{"formula": "GeO₂ in the amorphous state", "case": "reaction Ge-O + HBr → Ge-Br + H-O of one molecule with one Ge-O bond, product structure from scission of a representative 1.75 Å bond in a 135° Ge–O–Ge bridge, target Ge originally bound to 4 O, departing O to 2 Ge", "xc": "r2SCAN+rVV10", "remark": "a learned potential made the glass; the attacked bond doesn't fully break", "Ge–O distance for the scissile bond (attacked to departing atom) [Å]": 2.17, "distance of the molecule's bromine atom from the attacked germanium atom [Å]": 2.34, "d(Br_molecule–H_transferred) [Å]": 3.84, "leaving O–transferred H separation [Å]": 0.98}